DFT results

HSEsol predicts that the (100) surface plane of BaAg2Al2 (P4/nmm, No. 129) (6.9 Å film) has an electron work function of 3.17 eV. HSE gives the (010) surface plane of Ru5Pt2 (Immm, No. 71) (7.6 Å film) an electron work function of 5.08 eV. rMS-RPBEl gives the (111) surface plane of Rb2NbCl6 (Fm-3m, No. 225) (23.0 Å film) an electron work function of 3.69 eV. HSEsol predicts that a (100) slab of BaPdGe3 (about 9 Å thick, with Rh for the outermost Pd) has an electron work function of 3.76 eV. WC gives the (110) surface plane of WCr8 (I4/mmm, No. 139) (12.1 Å film) an electron work function of 4.66 eV. r²SCAN+D3(BJ)-ATM gives the (11-20) surface plane of Sc6BiO12 (R-3, No. 148) (9.4 Å film) an electron work function of 5.79 eV. r²SCAN+rVV10 predicts that a sheet of TaMoS2Se2 (Pmc21) (1 layer) (remark: doubtful) has an electron work function of 5.88 eV. HSE03 predicts that the (101) surface plane of ThFe2Ge2 (I4/mmm, No. 139) (7.5 Å film) (remark: doubtful: the cells may differ in a second way, such as a distortion that only some of them made, so their differences needn't come from the stated change) has an electron work function of 4.54 eV. HSE predicts that a (110) film of MnPtCuAl (about 11 Å thick, with Ga for the outermost Al) has an electron work function of 4.53 eV. LDA gives the (010) surface plane of V3Se4 (C2/m, No. 12) (8.3 Å film) (remark: not the ground state; doubtful) an electron work function of 4.83 eV. r²SCAN+D3(BJ) predicts that the (110) surface plane of Ir5ZnAl4 (P4/mmm, No. 123) (8.4 Å film) has an electron work function of 5.09 eV. BEEF-vdW predicts that the (0001) surface of FeCo4 (R-3m) (8.0 Å film) has an electron work function of 4.54 eV. GAM gives the (10-10) surface plane of SrPd2Al (P6_3/mmc, No. 194) (3.8 Å film) an electron work function of 3.08 eV. r²SCAN gives the (10-10) surface plane of MgAu2AgAl2 (P-3m1, No. 164) (3.9 Å film) an electron work function of 4.11 eV. vdW-DF2 predicts that a (010) film of V2FePt3 (about 11 Å thick ({110} on the underlying tetragonal axes)) (remark: not the ground state; doubtful) has an electron work function of 4.72 eV. r²SCAN+SOC predicts that the (100) surface plane of YRh3P (I4mm, No. 107) (7.9 Å film) has an electron work function of 4.09 eV.